First-principles data

C14H14F3NO2 in P-1 | r2SCAN+rVV10 | N 2p PDOS per atom integrated over occupied states: 3.3 | occupied N 2p band center relative to the valence band maximum: -5.02 eV | F 2p PDOS per atom integrated over occupied states: 5.1 | occupied F 2p band center relative to the valence band maximum: -6.25 eV
orthorhombic manganese ruthenium arsenide (MnRuAs$_2$) in Pmn2$_1$, No. 31 | r²SCAN | As 4p PDOS per atom integrated over occupied states: 3.6 | arsenic 4p band centre (filled states only, Fermi level at zero): -4.33 eV
monoclinic Na$_2$BiIO$_6$ in P2$_1$/c, No. 14 | r²SCAN | Bi 6s PDOS per atom integrated over occupied states: 1.8 | occupied Bi 6s band center relative to the valence band maximum: -7.92 eV | Bi 6p PDOS per atom integrated over occupied states: 1.2 | occupied Bi 6p band center relative to the valence band maximum: -4.48 eV | I 5p PDOS per atom integrated over occupied states: 1.4 | occupied I 5p band center relative to the valence band maximum: -6.37 eV
monoclinic La$_2$PtZn intermetallic in P2$_1$/m, No. 11 | r²SCAN | La 5d PDOS per atom integrated over occupied states: 2.3 | lanthanum 5d band centre (filled states only, Fermi level at zero): -1.95 eV | La 4f PDOS per atom integrated over occupied states: 0.2 | lanthanum 4f band centre (filled states only, Fermi level at zero): -1.84 eV | Pt 5d PDOS per atom integrated over occupied states: 8.9 | platinum 5d band centre (filled states only, Fermi level at zero): -3.43 eV
Sn<sub>2</sub>MnNaCl<sub>8</sub> in P2/m, No. 10 | r2SCAN+U+rVV10 | Mn 3d PDOS per atom integrated over occupied states: 5.2 | manganese 3d band centre (filled states only, Fermi level at zero): -3.79 eV | Sn 5s PDOS per atom integrated over occupied states: 1.8 | tin 5s band centre (filled states only, Fermi level at zero): -5.20 eV | Sn 5p PDOS per atom integrated over occupied states: 1.4 | Cl 3p PDOS per atom integrated over occupied states: 5.5
Ag9Ge2O8(NO3) in P1 | r²SCAN | Ag 4d PDOS per atom integrated over occupied states: 9.8 | occupied Ag 4d band center relative to the valence band maximum: -2.52 eV | Ge 4s PDOS per atom integrated over occupied states: 0.5 | occupied Ge 4s band center relative to the valence band maximum: -7.99 eV | Ge 4p PDOS per atom integrated over occupied states: 1.0 | occupied Ge 4p band center relative to the valence band maximum: -5.10 eV
tetragonal FeRu$_4$ZnGa$_2$ intermetallic in P4/mmm, No. 123 | r²SCAN | Ga 4s PDOS per atom integrated over occupied states: 1.1 | gallium 4s band centre (filled states only, Fermi level at zero): -7.34 eV | Ga 4p PDOS per atom integrated over occupied states: 2.3 | gallium 4p band centre (filled states only, Fermi level at zero): -3.73 eV
Li3FeHP2O8 in P-1 | r2SCAN+U | O 2p PDOS per atom integrated over occupied states: 5.1 | occupied O 2p band center relative to the valence band maximum: -4.63 eV
trigonal cesium niobium oxide (Cs$_3$Nb$_5$O$_{14}$) in P31m, No. 157 | r²SCAN | Cs 5p PDOS per atom integrated over occupied states: 6.0 | occupied Cs 5p band center relative to the valence band maximum: -5.54 eV | Nb 4d PDOS per atom integrated over occupied states: 2.6 | occupied Nb 4d band center relative to the valence band maximum: -2.73 eV | O 2p PDOS per atom integrated over occupied states: 4.8 | occupied O 2p band center relative to the valence band maximum: -1.53 eV
rhombohedral SrCa$_2$LaAu$_4$ intermetallic in R$\bar{3}$m, No. 166 | r²SCAN | La 5d PDOS per atom integrated over occupied states: 2.7 | lanthanum 5d band centre (filled states only, Fermi level at zero): -2.38 eV | La 4f PDOS per atom integrated over occupied states: 0.2 | lanthanum 4f band centre (filled states only, Fermi level at zero): -2.67 eV | Au 5d PDOS per atom integrated over occupied states: 9.8 | gold 5d band centre (filled states only, Fermi level at zero): -4.72 eV
rhombohedral bismuth tin selenide (Bi$_6$SnSe$_{10}$) in R$\bar{3}$m, No. 166 | r2SCAN+rVV10 | Se 4p PDOS per atom integrated over occupied states: 4.5 | occupied Se 4p band center relative to the valence band maximum: -2.54 eV
monoclinic C$_{20}$H$_{16}$F$_2$Ge in Cc, No. 9 | r2SCAN+rVV10 | H 1s PDOS per atom integrated over occupied states: 0.7 | occupied H 1s band center relative to the valence band maximum: -5.08 eV | F 2p PDOS per atom integrated over occupied states: 5.3 | occupied F 2p band center relative to the valence band maximum: -5.46 eV